Calculated properties

crystal  system  method  result
reactant complex of the gas-phase abstraction Sc(MeCp)3 + CH3 → Sc(cyclo[C(CH2)CHCHCHCH])(MeCp)2 + CH4  spin multiplicity 2  ωB97X-D3(BJ)  C-H distance (bond that the reaction breaks) 1.10 Å; C-H Mayer bond order (bond that the reaction breaks) 0.94; C-H distance (bond that the reaction forms) 2.80 Å; C-H Mayer bond order (bond that the reaction forms) 0.00
gas-phase abstraction Ir(EtCp)(CO)2 + O → Ir(cyclo[C(CHCH3)CHCHCHCH])(CO)2 + OH  -  ωB97X-D3(BJ)  C-H distance (reacting bond in the first reactant) 1.10 Å; C-H Mayer bond order (reacting bond in the first reactant) 0.94; Hirshfeld charge on the Ir in the first reactant 0.04 e; Hirshfeld charge on the C at the reaction site in the first reactant -0.07 e
the gas-phase abstraction Cu(iPr-amd) + NH2 → Cu(CH3CH(CH3)NC(CH2)NCH(CH3)CH3) + NH3  iPr-amd: N,N'-diisopropylacetamidinate  ωB97X-D3(BJ)  C-H distance (reacting bond in the first reactant) 1.10 Å; C-H Mayer bond order (reacting bond in the first reactant) 0.94; Hirshfeld charge on the Cu in the first reactant 0.36 e; Hirshfeld charge on the C at the reaction site in the first reactant -0.11 e
the gas-phase abstraction Co(tmeda)Cl2 + OH → Co(CH3N(CH2)CH2CH2N(CH3)CH3)Cl2 + H2O  tmeda: tetramethylethylenediamine  ωB97X-D3(BJ)  C-H distance (reacting bond in the first reactant) 1.10 Å; C-H Mayer bond order (reacting bond in the first reactant) 0.95; Hirshfeld charge on the Co in the first reactant 0.26 e; Hirshfeld charge on the C at the reaction site in the first reactant -0.06 e
gas-phase abstraction Ti(CH3CH(CH3)O)4 + H → Ti(CH3CH(CH3)O)3(CH3C(CH3)O) + H2  -  ωB97X-D3(BJ)  C-H distance (reacting bond in the first reactant) 1.11 Å; C-H Mayer bond order (reacting bond in the first reactant) 0.93; Hirshfeld charge on the Ti in the first reactant 0.60 e; Hirshfeld charge on the C at the reaction site in the first reactant 0.04 e
activated complex in the gas-phase abstraction reaction of Hf(CH3O)4 with atomic fluorine that yields Hf(CH3O)3(HCHO) and HF  doublet-state reaction  ωB97X-D3(BJ)  C-H distance (breaking bond) 1.32 Å; C-H Mayer bond order (breaking bond) 0.58; F-H distance (forming bond) 1.28 Å; F-H Mayer bond order (forming bond) 0.33
reactant complex of the gas-phase abstraction Ru(CH2CHCHCH2)(PhEt) + O → Ru(cyclo[C(CHCH3)CHCHCHCHCH])(CH2CHCHCH2) + OH  triplet; PhEt: ethylbenzene  ωB97X-D3(BJ)  C-H distance (bond that the reaction breaks) 1.10 Å; C-H Mayer bond order (bond that the reaction breaks) 0.94; O-H distance (bond that the reaction forms) 2.62 Å; O-H Mayer bond order (bond that the reaction forms) 0.00
the reactant complex of the gas-phase abstraction Nb(N(CH3)2)5 + CH3 → Nb(CH3NCH2)(N(CH3)2)4 + CH4  doublet  ωB97X-D3(BJ)  C-H distance (bond that the reaction breaks) 1.10 Å; C-H Mayer bond order (bond that the reaction breaks) 0.95; C-H distance (bond that the reaction forms) 2.85 Å; C-H Mayer bond order (bond that the reaction forms) 0.00
transition state of the gas-phase abstraction Cu(Me-amd) + CH3 → Cu(CH3NC(CH3)NCH2) + CH4  doublet path; Me-amd: N,N'-dimethylacetamidinate  ωB97X-D3(BJ)  C-H distance (breaking bond) 1.48 Å; C-H Mayer bond order (breaking bond) 0.41; C-H distance (forming bond) 1.53 Å; C-H Mayer bond order (forming bond) 0.33
gas-phase abstraction reaction of W(CH3)6 with OH to give W(CH2)(CH3)5 and H2O  -  ωB97X-D3(BJ)  C-H distance (reacting bond in the first reactant) 1.10 Å; C-H Mayer bond order (reacting bond in the first reactant) 0.94; Hirshfeld charge on the W in the first reactant 0.64 e; Hirshfeld charge on the C at the reaction site in the first reactant -0.24 e
reactant complex of the gas-phase abstraction Ti(N(CH3)2)2Cl2 + O → Ti(CH3NCH2)(N(CH3)2)Cl2 + OH  triplet state  ωB97X-D3(BJ)  C-H distance (bond that the reaction breaks) 1.10 Å; C-H Mayer bond order (bond that the reaction breaks) 0.94; O-H distance (bond that the reaction forms) 2.67 Å; O-H Mayer bond order (bond that the reaction forms) 0.00
reactant complex of the gas-phase abstraction SiH(N(CH3)2)3 + Cl → SiH(N(CH2)(CH3))(N(CH3)2)2 + HCl  spin multiplicity 2  ωB97X-D3(BJ)  C-H distance (bond that the reaction breaks) 1.10 Å; C-H Mayer bond order (bond that the reaction breaks) 0.95; Cl-H distance (bond that the reaction forms) 2.91 Å; Cl-H Mayer bond order (bond that the reaction forms) 0.00
the reactant complex of the gas-phase abstraction Cu(Me-amd) + OH → Cu(CH3NC(CH2)NCH3) + H2O  doublet; Me-amd: N,N'-dimethylacetamidinate  ωB97X-D3(BJ)  C-H distance (bond that the reaction breaks) 1.10 Å; C-H Mayer bond order (bond that the reaction breaks) 0.94; O-H distance (bond that the reaction forms) 5.95 Å; O-H Mayer bond order (bond that the reaction forms) 0.00
gas-phase abstraction Ru(acac)2(CO)2 + OH → Ru(CH3C(O)CHC(CH2)O)(acac)(CO)2 + H2O  acac: acetylacetonate  ωB97X-D3(BJ)  C-H distance (reacting bond in the first reactant) 1.10 Å; C-H Mayer bond order (reacting bond in the first reactant) 0.96; Hirshfeld charge on the Ru in the first reactant 0.45 e; Hirshfeld charge on the C at the reaction site in the first reactant -0.11 e
the reactant complex of the gas-phase abstraction Cu(dmap)2 + OH → Cu(CH3N(CH3)CHCH(CH3)O)(dmap) + H2O  singlet; dmap: 1-dimethylamino-2-propoxide  ωB97X-D3(BJ)  C-H distance (bond that the reaction breaks) 1.09 Å; C-H Mayer bond order (bond that the reaction breaks) 0.90; O-H distance (bond that the reaction forms) 2.45 Å; O-H Mayer bond order (bond that the reaction forms) 0.00
reactant complex of the gas-phase abstraction Ru(CH2CHCHCH2)(PhEt) + Br → Ru(cyclo[C(CHCH3)CHCHCHCHCH])(CH2CHCHCH2) + HBr  doublet; PhEt: ethylbenzene  ωB97X-D3(BJ)  C-H distance (bond that the reaction breaks) 1.10 Å; C-H Mayer bond order (bond that the reaction breaks) 0.93; Br-H distance (bond that the reaction forms) 3.03 Å; Br-H Mayer bond order (bond that the reaction forms) 0.00
gas-phase abstraction reaction between Cu(Me-amd) and oxygen atoms producing Cu(CH3NC(CH3)NCH2) plus OH  Me-amd: N,N'-dimethylacetamidinate  ωB97X-D3(BJ)  C-H distance (reacting bond in the first reactant) 1.10 Å; C-H Mayer bond order (reacting bond in the first reactant) 0.97; Hirshfeld charge on the Cu in the first reactant 0.38 e; Hirshfeld charge on the C at the reaction site in the first reactant -0.08 e
transition state for the abstraction channel leading to SiH(CH2)(CH3)2 + CH4 in the gas-phase reaction of SiH(CH3)3 with CH3  doublet-state reaction  ωB97X-D3(BJ)  C-H distance (breaking bond) 1.32 Å; C-H Mayer bond order (breaking bond) 0.52; C-H distance (forming bond) 1.38 Å; C-H Mayer bond order (forming bond) 0.51
the gas-phase abstraction Cu(Me-amd) + H → Cu(CH3NC(CH3)NCH2) + H2  Me-amd: N,N'-dimethylacetamidinate  ωB97X-D3(BJ)  C-H distance (reacting bond in the first reactant) 1.10 Å; C-H Mayer bond order (reacting bond in the first reactant) 0.97; Hirshfeld charge on the Cu in the first reactant 0.38 e; Hirshfeld charge on the C at the reaction site in the first reactant -0.08 e